Calculated properties

| Crystal | Case | Theory | Remark | a$_{iso}$(¹¹⁵In) [MHz] | ¹¹⁵In hyperfine coupling tensor principal component (smallest in magnitude) [MHz] | Principal hyperfine parameter A$_{ii}$ of ¹¹⁵In (second largest in magnitude) [MHz] | Principal hyperfine parameter A$_{ii}$ of ¹¹⁵In (largest in magnitude) [MHz] |
|---|---|---|---|---|---|---|---|
| low-density amorphous InGaZnO$_{4}$ (5.24 g/cm³) | In atom (neighbours O at 2.07, 2.08, 2.16 and 2.18 Å; nearest metal In at 3.15 Å; 1.9 Å from the defect) at an O vacancy (charge +1; the missing O was bonded to 2 In and 1 Ga; nearest metals In at 1.9 Å, In at 2.0 Å, Ga at 2.1 Å, Ga at 2.9 Å and In at 3.5 Å) | r²SCAN | not checked against measurements; a learned potential made the glass; this method's Ga and In couplings were 30 to 70% too small in two measured radicals; the isotropic part lacks core polarization; this form is never the stable one in HSE06 | 1030 | 972 | 980 | 1138 |